DFT results

Neutral Ti(Ni) in TiNiGe [P4/nmm, #129] (24-atom cell) was studied in HSE06, where its average DOS within approximately ±0.4 eV of the Fermi level equals 0.410 states/eV per atom.